Hf3Te4S2 in P3m1
functional: r²SCAN+rVV10
magnetization M: 0.0 Bohr magnetons per atom